DFT results

Calculations on a Ni_Co center (site 1 of 2) in Co3MgO6 (C2/m) (1 in 9) with r2SCAN meta-GGA yield a substitution energy E_sub of 0.49 eV.
Calculations on the (100) surface of La3Co2Si2N3 (I4/mmm) (7.5 Å film) with HSE06 hybrid DFT yield a calculated band gap of 0.00 eV.